First-principles data

Crystal, Space group, Theory, Result
CsRb3Te2, P-4m2, PBEsol, θD^el 109.2 K
orthorhombic CsNa2F3, Immm, r2SCAN+D3(BJ)-ATM, "relative permittivity εr (electronic contribution, averaged over directions) 2.072; polarization-averaged long-wavelength refractive index 1.440"